First-principles data

formula & symmetry & case & functional & remark & result \\
\hline
InSn & P4/mmm & - & DFT-PBE & - & (ρλ)_c 7.613 10⁻¹⁶ Ω m² \\
Ni3Sn & P63/mmc & (0001) surface, 10.5 Å film & DFT-PBE & doubtful: it includes the strain energy of another functional's geometry & γ$_{surf}$ 1.31 J m-2 \\
In$_2$PAs & P2$_1$3 & (0 0 1) face, 11.1 Å slab & PET-OMat-S (machine-learned potential) & - & γ$_{surf}$ 0.38 J m-2 \\
S & Cmmm & - & DFT (LDA) & - & DOS within ~0.2 eV of E$_F$ 0.431 states/eV per atom; mean magnitude of the group velocity on the Fermi surface 15.34 10⁵ m/s \\
TaRu$_3$ & Pm-3m & neutral vacancy on the Ta sublattice, cell size N$_{atoms}$ = 32 & DFT-PBEsol & - & DOS within ~0.4 eV of E$_F$ 1.151 states/eV per atom \\
ilmenite-type MgSnO3 & R-3 & Sb substituting for Mg, 1 in 8 & PBE+D3(BJ) & doubtful: it includes the strain energy of another functional's geometry & substitutional energy 5.81 eV \\
zincblende SiGe & - & (1 1 0) face, 3.9 Å film with H-terminated surfaces & PET-OMat-S (machine-learned potential) & - & surface formation energy with respect to the bulk and H$_2$ molecules 0.150 J m-2 \\
GeSi$_2$ & C2/m & (1 1 0) face, 11.1 Å film with H-terminated surfaces & PBE0@PBE & - & calculated VBM–CBM gap 2.43 eV \\